Simulation summary

Ni2Ge [P-62m] was studied in HSE06 (remark: doubtful: it relaxed to a cell whose proportions differ from the given one's by over 8%), where its calculated energy band gap equals 0.00 eV.
rhombohedral Mg2In3 [R-3m, rhombohedral] ((11-20)-plane biaxial strain: -4.5%) was studied in GAM, where its calculated energy band gap equals 0.00 eV.
Within HSE06, BaSrSnBiO6 [F-43m] is found to have a calculated energy band gap of 0.00 eV.
Within HSE06, monoclinic CuO [C2/m, monoclinic] (remark: doubtful) is found to have a calculated energy band gap of 0.67 eV.
orthorhombic VTe3 [Cmcm, orthorhombic] (pressure: 1 GPa) was studied in TPSS, where its calculated energy band gap equals 0.00 eV.
Within SCAN, alpha-NbPd3 ((001)-plane biaxial strain: -1.2%) is found to have a calculated energy band gap of 0.00 eV.
Cu2ZnSnS4 [Pmn21] (+2.4% biaxial strain in the (010) plane, other dimensions held) was studied in HSE06, where its calculated energy band gap equals 1.28 eV.
Within PBEsol+DMFT, trigonal Ta2VWN4 [P3m1, trigonal] ((0001)-plane biaxial strain: -3.6%) is found to have a calculated energy band gap of 0.00 eV.